DFT results

ordered SrNiRuSi₁.₅Ge₀.₅ in C2, -0.75% equibiaxial strain in (001) by PET-OMat-S (machine-learned potential) (remark: without LO-TO splitting) => highest optical phonon frequency at Γ 405 1/cm
Ag₂SbSn in R3̄m by PBEsol (remark: without LO-TO splitting) => highest optical phonon frequency at Γ 125 1/cm